Task: estimate the DFT (r2SCAN) result for rhombohedral silver tin selenide (Ag₄Sn₂Se₅) [R-3m].
Answer: density of states within about 0.4 eV of the Fermi energy 0.454 states/eV per atom

Task: estimate the DFT-PBEsol result for hexagonal zirconium molybdenum boride (Zr₂MoB₆) [P6/mmm].
Answer: density of states within about 0.4 eV of the Fermi energy 0.368 states/eV per atom

Task: estimate the TM result for a neutral Mo vacancy in V2Mo2Al3 [R-3m] (28-atom cell).
Answer: density of states within about 0.4 eV of the Fermi energy 0.627 states/eV per atom

Q: What does SCAN+rVV10 give for a neutral germanium monovacancy (next to 3 Hf and 6 Ti) in trigonal hafnium titanium germanide (HfTiGe) [P31m] (27-atom cell)?
A: The density of states within about 0.4 eV of the Fermi energy is 0.676 states/eV per atom.

Task: estimate the hybrid DFT (HSE06) result for a neutral platinum monovacancy (next to 8 Pt and 4 Y) in tetragonal Y-Cr-Pt compound YCrPt₆ [P4/mmm] (32-atom cell) (remark: doubtful: the cells may be in different spin or electronic states, so their differences needn't come from the stated change).
Answer: density of states within about 0.4 eV of the Fermi energy 0.497 states/eV per atom, spin polarization near E_F 23.67 % and total spin magnetic moment of the cell 8.941 Bohr magnetons

Task: estimate the hybrid DFT (HSE06) result for phosphorus replacing nitrogen (3-fold site) in hexagonal W₂N₃ (1 in 24).
Answer: density of states within about 0.4 eV of the Fermi energy 0.239 states/eV per atom

Q: What does r2SCAN+D3(BJ) give for orthorhombic calcium palladium germanide (Ca₃PdGe₃) [Cmcm]?
A: The density of states within about 0.4 eV of the Fermi energy is 0.349 states/eV per atom.

Q: What does DFT (LDA) give for monoclinic copper manganese germanide (CuMn₂Ge₂) [P2/c]?
A: The density of states within about 0.4 eV of the Fermi energy is 0.566 states/eV per atom, the spin polarization near E_F is -3.53 % and the largest atomic spin magnetic moment is 2.194 Bohr magnetons.